compound  space group  functional  result
C18H12F4MnN2O6  P-1  r²SCAN+rVV10 shifted to the HSE06 gap  static refractive index n(0) 1.74; high-frequency dielectric constant ε∞ 3.02; refractive index at a wavelength of 589 nm 1.78; Δn (long-wavelength limit) 0.282; optical birefringence at 589 nm 0.315; Abbe number (νd) 26
AlCrS3  Cmc21  r²SCAN+rVV10 shifted to the HSE06 gap  static refractive index n(0) 2.56; high-frequency dielectric constant ε∞ 6.58; refractive index at a wavelength of 589 nm 2.81; Δn (long-wavelength limit) 0.133; optical birefringence at 589 nm 0.171; absorption threshold for vertical transitions at α = 1 μm⁻¹ 2.46 eV
Ag2Cl8SrTl  P2/m  r²SCAN+rVV10 shifted to the HSE06 gap  static refractive index n(0) 2.99; high-frequency dielectric constant ε∞ 8.92; refractive index at a wavelength of 589 nm 2.15; Δn (long-wavelength limit) 2.181; optical birefringence at 589 nm 1.059; absorption threshold for vertical transitions at α = 1 μm⁻¹ 0.70 eV
C12H28B10Si2  C2/m  r²SCAN+rVV10 shifted to the HSE06 gap  static refractive index n(0) 1.70; high-frequency dielectric constant ε∞ 2.88; refractive index at a wavelength of 589 nm 1.73; Δn (long-wavelength limit) 0.205; optical birefringence at 589 nm 0.235; Abbe number (νd) 33
Ag2F6GaNa  P21/c  r²SCAN shifted to the HSE06 gap  static refractive index n(0) 1.56; high-frequency dielectric constant ε∞ 2.43; refractive index at a wavelength of 589 nm 1.57; Δn (long-wavelength limit) 0.002; optical birefringence at 589 nm 0.003; Abbe number (νd) 62
CrMgS4Sc  Imma  r²SCAN shifted to the HSE06 gap  static refractive index n(0) 2.50; high-frequency dielectric constant ε∞ 6.24; refractive index at a wavelength of 589 nm 2.71; Δn (long-wavelength limit) 0.038; optical birefringence at 589 nm 0.056; absorption threshold for vertical transitions at α = 1 μm⁻¹ 2.78 eV
GaN3OSr4  Pbca  r²SCAN shifted to the HSE06 gap  static refractive index n(0) 2.24; high-frequency dielectric constant ε∞ 5.02; refractive index at a wavelength of 589 nm 2.38; Δn (long-wavelength limit) 0.090; optical birefringence at 589 nm 0.109; absorption threshold for vertical transitions at α = 1 μm⁻¹ 2.91 eV
Cs2KCuCl6  Fm-3m  r²SCAN+rVV10 shifted to the HSE06 gap  static refractive index n(0) 1.90; high-frequency dielectric constant ε∞ 3.62; refractive index at a wavelength of 589 nm 2.72; absorption threshold for vertical transitions at α = 1 μm⁻¹ 1.98 eV; calculated offset of the absorption onset above the band gap 0.09 eV; absorption threshold for vertical transitions at α = 10 μm⁻¹ 2.07 eV